## orthorhombic perovskite BaTiO3, self-trapped hole
r²SCAN results
remark: By its imaginary polar vibration the perfect crystal would distort at 0 K, and these numbers are for the undistorted form
stabilisation energy of the self-trapped state: 0.31 eV
height of the level above the top of the valence band: 1.18 eV
strain energy of the distorted lattice: 0.87 eV
barrier height for site-to-site hopping: 0.22 eV

## α-Mg3As2, self-trapped hole
r²SCAN results
remark: no self-trapped carrier was found
stabilisation energy of the self-trapped state: 0.00 eV

## Cu2MgSiTe3S (space group Cm, #8), self-trapped electron
r²SCAN+rVV10 results
remark: no self-trapped carrier was found
stabilisation energy of the self-trapped state: 0.00 eV

## zinc-blende MgTe, self-trapped electron
r²SCAN+rVV10 results
remark: no self-trapped carrier was found
stabilisation energy of the self-trapped state: 0.00 eV

## C21H14BrClN2 (space group P-1, #2), self-trapped electron
r²SCAN+rVV10 results
stabilisation energy of the self-trapped state: 0.32 eV
depth of the level below the bottom of the conduction band: 2.02 eV
strain energy of the distorted lattice: 1.70 eV

## Pb6B10O21 (space group P-1, #2), self-trapped hole
r²SCAN results
stabilisation energy of the self-trapped state: 0.44 eV
height of the level above the top of the valence band: 1.60 eV
strain energy of the distorted lattice: 1.16 eV

## argyrodite Ag7PS6, self-trapped electron
r²SCAN results
remark: no self-trapped carrier was found
stabilisation energy of the self-trapped state: 0.00 eV

## InSiTe3 (space group C2/m), self-trapped hole
r²SCAN+rVV10 results
remark: no self-trapped carrier was found
stabilisation energy of the self-trapped state: 0.00 eV

## thortveitite (Sc2Si2O7), self-trapped electron
r²SCAN results
stabilisation energy of the self-trapped state: 0.48 eV
depth of the level below the bottom of the conduction band: 1.47 eV
strain energy of the distorted lattice: 0.99 eV
barrier height for site-to-site hopping: 0.23 eV

## BiB3O6 (space group Pca21), self-trapped electron
r²SCAN results
stabilisation energy of the self-trapped state: 0.61 eV
depth of the level below the bottom of the conduction band: 1.79 eV
strain energy of the distorted lattice: 1.18 eV
barrier height for site-to-site hopping: 0.26 eV

## ethylene glycol (C2H6O2), self-trapped hole
r²SCAN+rVV10 results
stabilisation energy of the self-trapped state: 1.12 eV
height of the level above the top of the valence band: 2.93 eV
strain energy of the distorted lattice: 1.81 eV
barrier height for site-to-site hopping: 0.66 eV

## triclinic WO3 (space group P-1), self-trapped hole
r²SCAN results
stabilisation energy of the self-trapped state: 0.35 eV
height of the level above the top of the valence band: 1.05 eV
strain energy of the distorted lattice: 0.70 eV

## Cu2ScInO4 (space group P-3m1, #164), self-trapped hole
r²SCAN results
remark: no self-trapped carrier was found
stabilisation energy of the self-trapped state: 0.00 eV

## Au3ScO6 (space group P-1, #2), self-trapped electron
r²SCAN results
stabilisation energy of the self-trapped state: 0.19 eV
depth of the level below the bottom of the conduction band: 0.59 eV
strain energy of the distorted lattice: 0.40 eV

## Cu2SiSe3 (space group Cc, #9), self-trapped electron
r²SCAN results
remark: no self-trapped carrier was found
stabilisation energy of the self-trapped state: 0.00 eV

## CaZnO2 (space group Pna21, #33), self-trapped electron
r²SCAN results
remark: no self-trapped carrier was found
stabilisation energy of the self-trapped state: 0.00 eV

## CuNbO3 (space group C2/m, #12), self-trapped hole
r²SCAN results
stabilisation energy of the self-trapped state: 0.29 eV
height of the level above the top of the valence band: 0.61 eV
strain energy of the distorted lattice: 0.32 eV

## Zn3Te2Se (space group Cc, #9), self-trapped hole
r²SCAN+rVV10 results
remark: no self-trapped carrier was found
stabilisation energy of the self-trapped state: 0.00 eV

## NdMoO4Br (space group P-1, #2), self-trapped electron
r²SCAN results
stabilisation energy of the self-trapped state: 0.67 eV
depth of the level below the bottom of the conduction band: 1.84 eV
strain energy of the distorted lattice: 1.17 eV
barrier height for site-to-site hopping: 0.47 eV

## Sc11Nb3O24 (space group P1), self-trapped hole
r²SCAN results
stabilisation energy of the self-trapped state: 0.74 eV
height of the level above the top of the valence band: 1.94 eV
strain energy of the distorted lattice: 1.20 eV

## SrMg2Bi2 (space group P-3m1, #164), self-trapped hole
r²SCAN+rVV10 results
remark: no self-trapped carrier was found
stabilisation energy of the self-trapped state: 0.00 eV

## ZnMo2O7 (space group P21, #4), self-trapped electron
r²SCAN results
stabilisation energy of the self-trapped state: 0.72 eV
depth of the level below the bottom of the conduction band: 1.58 eV
strain energy of the distorted lattice: 0.86 eV

## BaAg2S2 (space group P-3m1), self-trapped hole
r²SCAN results
remark: no self-trapped carrier was found
stabilisation energy of the self-trapped state: 0.00 eV

## K2NiF4-type Sr2HfO4, self-trapped hole
r²SCAN results
remark: The perfect crystal gains by a distortion that a defect or a carrier set off in another calculation, so it is probably unstable at 0 K, and these numbers are for the undistorted form
stabilisation energy of the self-trapped state: 0.80 eV
height of the level above the top of the valence band: 2.26 eV
strain energy of the distorted lattice: 1.40 eV
barrier height for site-to-site hopping: 0.08 eV